Simulation summary

compound & symmetry & case & functional & remark & result \\
\hline
TaNbSi$_2$C$_4$ & P3m1 & - & PET-OMat-S (machine-learned potential) & - & frequency of the lowest Γ-point optical mode (negative values denote imaginary frequencies) 60.35 cm⁻¹ \\
chalcopyrite magnesium silicon arsenide & - & -3% equibiaxial strain in (001) & PBEsol & - & strain energy 8.978 meV/atom; mean in-plane stress (negative in compression) -2.136 GPa \\
Ba$_3$Hf$_2$PbO$_9$ & P$\bar{3}$m1 & - & PBEsol & without LO-TO splitting & ω$_{max}$(Γ) 783 cm⁻¹ \\
RhAg$_2$ & I4/mmm & - & PET-OMat-S (machine-learned potential) & - & average volume per atom 16.5 Å^3/atom \\
InGa$_3$Te$_2$Se$_2$ & R3m & - & r²SCAN+D4 & doubtful & average high-frequency dielectric constant 8.124; direction-averaged n(0) 2.850 \\
lead diselenide & Pa$\bar{3}$ & - & HSE06 & - & average volume per atom 31.6 Å^3/atom \\
PbGeTe$_4$ & I422 & +1% equibiaxial strain in (001) & LDA & without LO-TO splitting & ω$_{max}$(Γ) 162 cm⁻¹ \\
WMoSiGe3 & Cm & +0.5% uniaxial strain along [100] & r2SCAN & - & frequency of the lowest Γ-point optical mode (negative values denote imaginary frequencies) 123.4 cm⁻¹ \\